rhombohedral BaSb2Te4 [R-3m] by optB86b-vdW (remark: doubtful: the gap is so narrow that the bands may be inverted) → electron effective mass m* 0.12 m_e
tetragonal CaAg2S2 [I41/amd] by MS-PBEl → electron effective mass m* 0.23 m_e
Al4GaAs5 [Imm2] by GGA-PBEsol (remark: doubtful) → electron effective mass m* 0.32 m_e
monoclinic ZnGa2Te2Se2 [C2] by r²SCAN → electron effective mass m* 0.22 m_e
orthorhombic ordered HfSn0.5Ge0.5O4 [Cmmm] by rSCAN → electron effective mass m* 0.37 m_e
tetragonal ordered Hf0.5Zr0.5IrAs [P-4m2] by r2SCAN+rVV10 → electron effective mass m* 0.06 m_e
rhombohedral ordered Sr0.5Ca0.5O [R-3m] by AM05 → electron effective mass m* 0.51 m_e
trigonal ScAuS2 [P3m1] by vdW-DF3-opt1 (remark: doubtful) → electron effective mass m* 0.28 m_e
triclinic Y2W2S9 [P-1] by r²SCAN → electron effective mass m* 0.66 m_e
rhombohedral KNa2Au3SbP [R3m] by r²SCAN → electron effective mass m* 0.16 m_e
ZnCd3Sb8 [P1] by PBEsol+D3(BJ) → electron effective mass m* 0.13 m_e
rhombohedral LuCuO2 [R-3m] by r²SCAN → electron effective mass m* 0.67 m_e
cubic LiLuRuH6 [F-43m] by r²SCAN → electron effective mass m* 0.65 m_e
Pb2ScTaO6 [P4/mmm] by r²SCAN (remark: doubtful) → electron effective mass m* 0.47 m_e
trigonal CdHg3Zn2S6 [P3m1] by r²SCAN → electron effective mass m* 0.09 m_e
monoclinic CaTeF6 [C2/m] by r²SCAN (remark: doubtful) → electron effective mass m* 1.20 m_e
rhombohedral PbB2HfSe6 [R-3] by LDA → electron effective mass m* 0.30 m_e
Zn2SbBr [P-4m2] by r²SCAN → electron effective mass m* 0.17 m_e
tetragonal Pb2Cl5F [I4mm] by vdW-DF3-opt2 → electron effective mass m* 0.39 m_e
AuCuHgSiS4 [I-4] by HISS → electron effective mass m* 0.21 m_e
orthorhombic SrPdH4 [Immm] by HSEsol (remark: doubtful) → electron effective mass m* 0.33 m_e
Si3CO8 [C2] by r²SCAN → electron effective mass m* 0.51 m_e
Rb3KS2 [P-4m2] by BLYP → electron effective mass m* 0.35 m_e
tetragonal Cs2CaCl2I2 [I4/mmm] by r²SCAN → electron effective mass m* 0.84 m_e
hexagonal CsLuO2 [P63/mmc] by TASK → electron effective mass m* 0.45 m_e
monoclinic GaSb4As5 [Cm] by HISS (remark: doubtful) → electron effective mass m* 0.54 m_e
trigonal BaZnOTe [P3m1] by r2SCAN+rVV10 → electron effective mass m* 0.18 m_e
triclinic Ag2HgBr2I2 [P1] by AM05 → electron effective mass m* 0.26 m_e
tetragonal GaAl2N3 [I-4m2] by LDA → electron effective mass m* 0.38 m_e
trigonal Hf2TiSiC4 [P3m1] by GGA-PBEsol → electron effective mass m* 0.48 m_e
hexagonal KAuBr2 [P63/mmc] by AM05 → electron effective mass m* 0.58 m_e
Hg2Br3I [Cm] by LDA → electron effective mass m* 0.27 m_e